According to r²SCAN, Fe3Ir (Fm-3m) has an energy of formation of -0.16 eV per atom. According to r²SCANh, Cd1 Na2 S4 Si1 (Pmn2₁) (no spin) has an energy of formation of -1.09 eV per atom. At the r²SCAN+rVV10 level, Ca35 N12 Pt1 Te18 (P1) shows an energy of formation of -1.52 eV per atom. According to r²SCAN+rVV10, Cu2ZnSnTeSe3 (P1) has an energy of formation of -0.40 eV per atom. According to r²SCAN+rVV10, O13 Ti8 (R-3) has an energy of formation of -3.23 eV per atom. At the r²SCAN+rVV10 level, Ag1 Cu1 Ga2 O4 (P-6m2) shows an energy of formation of -1.51 eV per atom. According to r²SCAN, C4 Ga2 S1 V6 (P3m1) (no spin) has an energy of formation of -0.59 eV per atom. At the r²SCAN level, Al15 Mn1 O32 Sn8 (P1) shows an energy of formation of -2.61 eV per atom. At the r²SCAN level, C1 Ta1 Ti1 (P3m1) shows an energy of formation of -0.68 eV per atom. At the r²SCAN+rVV10 level, I5 La4 Sn1 (C2/m) shows an energy of formation of -1.47 eV per atom. At the r²SCAN0 level, O32 Sn1 Zr15 (P1) shows an energy of formation of -3.68 eV per atom. At the r²SCAN level, In36 Se17 Tc1 Te18 (P3m1) shows an energy of formation of -0.50 eV per atom. According to r²SCAN, CsPbIBr2 (P4/mbm) has an energy of formation of -1.39 eV per atom. According to r²SCAN, Ir7 Sc1 (Fm-3m) has an energy of formation of -0.39 eV per atom. At the r²SCAN level, Hf4 N3 Si1 (P6₃/mmc) shows an energy of formation of -1.53 eV per atom. At the r²SCAN+rVV10 level, Ag1 In1 Se4 Si1 (I-4) shows an energy of formation of -0.50 eV per atom.